DFT results

formula; symmetry; theory; result
Ti2CuSi2; C2/m; r2SCAN; "field gradient Vzz (Cu) -2.22 ×10²¹ V/m²; field gradient's asymmetry (Cu) 0.79; quadrupole coupling size (Cu) 11.8 MHz; highest NQR line (Cu) 6.49 MHz"
Mn2LaPN; Cmcm; r2SCAN; "field gradient Vzz (La) 10.2 ×10²¹ V/m²; field gradient's asymmetry (La) 0.39; quadrupole coupling size (La) 50.7 MHz; highest NQR line (La) 10.7 MHz; field gradient Vzz (Mn) -5.12 ×10²¹ V/m²; field gradient's asymmetry (Mn) 0.04"
Ti2CoIr2CuAl2; P-4m2; r2SCAN; "field gradient Vzz (Al) -0.25 ×10²¹ V/m²; field gradient's asymmetry (Al) 0.85; quadrupole coupling size (Al) 0.869 MHz; highest NQR line (Al) 0.235 MHz"
AgBaS2; P4/mmm; r2SCAN+rVV10; "field gradient Vzz (Ag) 7.43 ×10²¹ V/m²; field gradient's asymmetry (Ag) 0.00; field gradient Vzz (Ba) -4.25 ×10²¹ V/m²; field gradient's asymmetry (Ba) 0.00; quadrupole coupling size (Ba) 24.3 MHz; highest NQR line (Ba) 12.1 MHz"
NpCe3Sr3N8; R-3m; r2SCAN; "field gradient Vzz (Sr) -8.77 ×10²¹ V/m²; field gradient's asymmetry (Sr) 0.40; quadrupole coupling size (Sr) 64.7 MHz; highest NQR line (Sr) 10.6 MHz"
CaP3; C2/m; r2SCAN; "field gradient Vzz (Ca) 1.78 ×10²¹ V/m²; field gradient's asymmetry (Ca) 0.91; quadrupole coupling size (Ca) 1.75 MHz; highest NQR line (Ca) 0.342 MHz"
Li2Rb3F5; I4/mmm; r2SCAN; "field gradient Vzz (Li) 0.039 ×10²¹ V/m²; field gradient's asymmetry (Li) 0.00; quadrupole coupling size (Li) 0.038 MHz; highest NQR line (Li) 0.019 MHz"
ScYP; I4/mmm; r2SCAN; "field gradient Vzz (P) 0.57 ×10²¹ V/m²; field gradient's asymmetry (P) 0.00"
Ga3ZnPd4La2; P-4m2; r2SCAN; "field gradient Vzz (La) -2.83 ×10²¹ V/m²; field gradient's asymmetry (La) 0.40; quadrupole coupling size (La) 14.1 MHz; highest NQR line (La) 2.97 MHz; field gradient Vzz (Zn) 3.22 ×10²¹ V/m²; field gradient's asymmetry (Zn) 0.00"
Al3Ru2Fe; P4/mmm; r2SCAN; "field gradient Vzz (Fe) -1.17 ×10²¹ V/m²; field gradient's asymmetry (Fe) 0.59; field gradient Vzz (Ru) -1.77 ×10²¹ V/m²; field gradient's asymmetry (Ru) 0.67; quadrupole coupling size (Ru) 19.7 MHz; highest NQR line (Ru) 5.49 MHz"
Ga2Y4O; I4/mmm; r2SCAN; "field gradient Vzz (Ga) -3.13 ×10²¹ V/m²; field gradient's asymmetry (Ga) 0.00; quadrupole coupling size (Ga) 13.0 MHz; highest NQR line (Ga) 6.48 MHz; field gradient Vzz (O) 4.66 ×10²¹ V/m²; field gradient's asymmetry (O) 0.00"
Zn3TeO6; P2_1/c; r2SCAN; "field gradient Vzz (Te) -4.05 ×10²¹ V/m²; field gradient's asymmetry (Te) 0.41"
Cu3GeTe4; Pmn21; r2SCAN+rVV10; "field gradient Vzz (Ge) -0.50 ×10²¹ V/m²; field gradient's asymmetry (Ge) 0.52; quadrupole coupling size (Ge) 2.39 MHz; highest NQR line (Ge) 0.389 MHz"
InZnTlI4; P2_1/m; r2SCAN+rVV10; "field gradient Vzz (Tl) 8.05 ×10²¹ V/m²; field gradient's asymmetry (Tl) 0.82; field gradient Vzz (Zn) 1.04 ×10²¹ V/m²; field gradient's asymmetry (Zn) 0.59; quadrupole coupling size (Zn) 3.07 MHz; highest NQR line (Zn) 0.869 MHz"
SnGa2Y2; P4/mbm; r2SCAN; "field gradient Vzz (Sn) -12.6 ×10²¹ V/m²; field gradient's asymmetry (Sn) 0.00"
SnRh6Ba2As; R-3; r2SCAN; "field gradient Vzz (Ba) -14.7 ×10²¹ V/m²; field gradient's asymmetry (Ba) 0.00; quadrupole coupling size (Ba) 83.9 MHz; highest NQR line (Ba) 41.9 MHz; field gradient Vzz (Rh) -2.19 ×10²¹ V/m²; field gradient's asymmetry (Rh) 0.87"